PBE+D3(BJ) predicts that a 2D form of Sb2Se3 (Pnma) (1 ML) has an electron affinity of 4.36 eV. Experiment gives Sb2Se3 (Pnma) an electron affinity of 4.15 eV.

DFT-PBEsol predicts that the (010) surface of SnS (Pnma) (8.0 Å film) has an electron affinity of 4.08 eV. In experiments on SnS (Pnma), the electron affinity is 3.65 eV (single crystal, 300 K, XPS and IPES).

DFT-PBE predicts that a (100)-oriented Ga5As3Sb2 surface (C2) (9.4 Å slab) has an electron affinity of 3.67 eV.

hybrid DFT (HSE06) gives a (0001)-oriented Sc2O3 surface (R-3c) (9.6 Å slab) an electron affinity of 3.22 eV.

DFT (LDA) predicts that a (001)-oriented RbF surface (Fm-3m) (8.2 Å slab) has an electron affinity of 0.97 eV.

r2SCAN+rVV10 gives a (11-20) surface slab of GaAlN2 (around 8 angstroms thick, outermost gallium swapped out for indium) an electron affinity of 3.80 eV.

DFT-PBE predicts that a (11-20)-oriented InGa2AlSb4 surface (R3m) (4.4 Å slab) has an electron affinity of 3.70 eV.

DFT-PBE predicts that a (100)-oriented body-centered tetragonal ZnO surface (11.0 Å slab) has an electron affinity of 4.62 eV. Measurements on ZnO (P63mc) find an electron affinity of 4.3 eV (quoted as conduction band energy).

DFT-PBEsol gives a (100) surface slab of InGaO3 (ca. 13 Å thick, in the ordered crystal's own setting, outermost In sites occupied by Al) an electron affinity of 4.64 eV.

PBE+D3(BJ) gives a sheet of HfNBr (Pmmn) (1 layer) an electron affinity of 3.95 eV.

DFT (LDA) gives the (11-20) surface of Al2NP (P3m1) (5.2 Å film) an electron affinity of 4.17 eV.

PBE+D3(BJ) predicts that a sheet of W2MoS4Se2 (Cm) (1 layer) (remark: doubtful) has an electron affinity of 4.04 eV.

DFT-PBEsol predicts that a (001)-oriented HfSnO4 surface (P2_1/c) (10.8 Å slab) has an electron affinity of 4.54 eV.

WC gives a (001)-oriented Li4PH surface (I4_1/a) (9.0 Å slab) an electron affinity of 1.91 eV.

DFT-PBEsol predicts that a (10-10)-oriented ScAlN2 surface (R-3m) (4.4 Å slab) has an electron affinity of 3.36 eV.

DFT (r2SCAN) predicts that a (001)-oriented rock-salt BaSe surface (Fm-3m) (13.3 Å slab) has an electron affinity of 2.07 eV. Experimentally, BaSe (cubic, Fm-3m) has an electron affinity of 0.95 eV (298 K).

DFT-PBEsol predicts that a (010)-oriented Ta2O5 surface (Cmmm) (19.5 Å slab) has an electron affinity of 4.75 eV. As measured, Ta2O5 (phase not stated) has an electron affinity of 3.3 eV.

PBE+D3 predicts that a 2D form of Sb2S3 (Pnma) (2L) has an electron affinity of 4.46 eV.

DFT-PBE gives the (11-20) surface of CdZn4S4Te (R3m) (6.0 Å film) an electron affinity of 3.77 eV.

r2SCAN+D4 predicts that a 2D form of Bi2S3 (R-3m) (2L) has an electron affinity of 5.25 eV.

PBE+D3(BJ) gives the (11-20) surface of AlInO3 (R3c) (5.2 Å film) an electron affinity of 5.01 eV.

r2SCAN+D3(BJ) predicts that a 2D form of InGaSSe (P3m1) (1 ML) (remark: doubtful) has an electron affinity of 4.34 eV.

HSE06@PBE gives the (010) surface of β-TaNO (P21/c) (5.1 Å film) an electron affinity of 2.33 eV.

HSEsol predicts that a 2D form of Pb4S3O has an electron affinity of 2.87 eV.

PBE+D3(BJ) predicts that a (010)-oriented AgCuS surface (Cmcm) (10.3 Å slab) has an electron affinity of 4.28 eV.

DFT-PBE predicts that a (100)-oriented GeSc2Se2Te2 surface (Imm2) (5.6 Å slab) has an electron affinity of 4.15 eV.

DFT (LDA) predicts that a (100)-oriented Al2Ga3P5 surface (I-4m2) (5.8 Å slab) has an electron affinity of 5.24 eV.

DFT-PBEsol predicts that a (101)-oriented beta-BaZn2As2 surface (3.9 Å slab) has an electron affinity of 3.41 eV.

DFT-PBEsol gives the (010) surface of ScIn2Cu3O6 (C2/m) (9.8 Å film) an electron affinity of 3.75 eV.

PBE+D3(BJ) gives a 2D form of 4H-SnS2 (2L) an electron affinity of 5.25 eV. Experimentally, SnS2 (P-3m1) has an electron affinity of 4.16 eV (single crystal, 300 K, slight surface contamination, possible band bending, XPS and IPES).

DFT-PBEsol gives a (11-20)-oriented Ga2In3As5 surface (R3m) (4.2 Å slab) an electron affinity of 3.69 eV.

HSE06@PBE gives a (010)-oriented Ba2LaTaO6 surface (C2/m) (6.1 Å slab) an electron affinity of 2.05 eV.